Compound, Space group, Case, Method, Result
C3 N2 Os1 Re10, P-6m2, rich: C, r2SCAN meta-GGA, surface energy of the easiest face's energetically favored termination at the upper limit of the C chemical potential 1.26 J m-2; electron work function for the energetically most favorable surface orientation and termination in the carbon-rich limit 6.86 eV
Ba1 O6 Sr1 Te1 Zn1(111) slab, P4₂/nnm, -, r2SCAN+rVV10, electron affinity χ from a semilocal functional 3.23 eV; ionization potential (semilocal DFT) 5.17 eV
C9 Ge1 Si8, P3m1, -, HSE06+D3, formation enthalpy -0.27 eV atom⁻¹
Ni37MnO38, R-3, -, r2SCAN+U, magnetic moment per atom 0.04 Bohr magnetons per atom
LiBa2YH4O2, I4/mmm, -, r2SCAN meta-GGA, magnetic moment per atom 0.00 Bohr magnetons per atom
Cs6PdI4, R-3c, "neutral I vacancy, I-rich", r2SCAN+rVV10, formation enthalpy 3.64 eV
Ca2 Ga1 Mn1 O5, Ima2, "neutral missing oxygen atom (VO), O-rich limit", r2SCAN meta-GGA, formation enthalpy 4.12 eV
Al1 As6 Li1 Mg1 Si3, Cc, -, r2SCAN meta-GGA, ρ_calc 3.68 g/cm3; E_coh per atom 3.55 eV atom⁻¹
Cl2 Fe3 Mn1 Se2 Si1, P3m1, -, r2SCAN meta-GGA, ρ_calc 4.36 g/cm3; energy relative to competing phases 108 meV atom⁻¹; E_coh per atom 3.96 eV atom⁻¹; electronic DOS g(EF) 0.26 per eV per atom
Al6 Fe5(001) slab, Immm, -, r2SCAN meta-GGA, surface formation energy 1.85 J m-2
Mg1 Si1 Sm1, I4/mmm, compare: mixture, BEEF-vdW, energy of formation ΔEf at the BEEF-vdW level -0.532 eV atom⁻¹; BEEF-vdW ensemble spread in E_form 0.089 eV atom⁻¹; spread of ΔE = E − E(competing-phase mixture) 29 meV atom⁻¹; fraction of the ensemble in which it is lower in energy than the mixture of competing phases 11 %
TiPt2Zn, P4/mmm, (212) surface, r2SCAN meta-GGA, electron work function 4.20 eV